Computed values

According to r2SCAN, against HSE06's band edges, Vac_O in beta-MgMoO4 has a defect's donor level, below the conduction-band bottom of 1.81 eV and a defect's deepest level, from the nearer band edge of 2.51 eV.